crystal  space group  system  theory  remark  result
α-cristobalite SiO2(101) slab with single (Q3) silanols at a coverage of 4.9 nm⁻²  -  C atom (in C12H31MoN4; bonded to 3 H and C; C-C 1.54 Å; one of 3 alike) of the adsorbed product of the step O-H* + Mo(NtBu)2(NMe2)2 → O-Mo(NtBu)(NHtBu)(NMe2)2*, at a coverage of 0.61/nm²  r²SCAN+rVV10  the product may have lower forms  bond length C-H 1.09 Å; height above the adsorbate-free surface's top heavy atom 5.8 Å
m-HfO2  -  Cu in an interstitial position, at the global minimum of its migration energy profile  GGA-PBEsol  a rival form or path lies close; not checked against measurements  relaxation volume (charge +2, Fermi level at the valence band top) 6.2 Å³; relaxation volume (charge +2, Fermi level at the conduction band bottom) 9.2 Å³
Ti(CH3CH(CH3)O)N adsorbed on N/Ti-terminated TiN(100)  -  -  r²SCAN+rVV10//rev-vdW-DF2  the same calculation in rev-vdW-DF2 missed its lab check  formation energy (against Ti(s), CH4(g), H2O(g), NH3(g) and H2(g)) 0.68 eV
AlN(0001) with Al on-top site coverages θ(OH) = 0.75 and θ(H2O) = 0.25  -  band of the rock of OH2 bonded to Al (3 modes per cell), cell covering 1.0 square nanometres  r²SCAN+rVV10  the slab has an unscreened polarization field; noisy force constants  harmonic wavenumber of the band's lowest mode 1121 cm-1; harmonic wavenumber of the band's highest mode 1157 cm-1
t-phase ZrO2 (P42/nmc) with 6.25% Zn (cation-site basis) and 3.12% compensating O vacancies (O-site basis)  -  fully relaxed, single Zr30Zn2O62 SQS  r²SCAN  the same calculation in r2SCAN+rVV10 missed its lab check  mean static permittivity (at fixed strain) 42.9; lowest principal static permittivity (at fixed strain) 20.2; middle principal static permittivity (at fixed strain) 49.8; highest principal static permittivity (at fixed strain) 58.8
fluorinated beta-Ga2O3(010), 11.6 F/nm²  -  reaction Ga(CH3)* + F* + Al(CH3)3(g) → Ga(CH3)2* + AlF(CH3)2(g) at a top Ga atom (originally bonded to 3 F and 2 O), simulation cell with a 1.37 nm² cross-section parallel to the surface  r²SCAN+rVV10  not checked against measurements; a state may be metastable; the surface is metastable, as it has a lower form  reaction energy of the ligand's uptake 0.15 eV
Al  Fm-3m  in biaxial tension in (100), equal strains in the plane, free along its normal  r²SCAN  -  stiffness of the softest long-wavelength acoustic wave (at 8% biaxial strain) 8.6 GPa
CH2CHOH adsorbed on the W (110) facet  -  -  rev-vdW-DF2  -  zero-point energy change on adsorption -0.03 eV; net Bader charge on the adsorbate -0.81 e; work function change on adsorption (one adsorbate per 1.14 nm²) -0.59 eV; highest harmonic wavenumber of the adsorbate 3520 cm-1